First-principles data

Formula & Method & Length of the W-P bond to the dissociating ligand before dissociation [Å] & Total Wiberg-Mayer bond index to the leaving ligand & Relaxed bond stiffness (inverse compliance) of the bond being cleaved [N/m] & sum of Bader atomic charges over the leaving ligand in the reactant [e] & Unrelaxed electronic dissociation energy [kJ mol⁻¹] \\
\hline
gas-phase reaction W(PF3)6 → W(PF3)5 + PF3 & PBE0-D3(BJ) & 2.346 & 0.74 & 206 & -0.12 & 242 \\
the gas-phase reaction WCl5(PMe3) → WCl5 + PMe3 & PBE0-D3(BJ) & 2.580 & 0.53 & 130 & 0.30 & 230 \\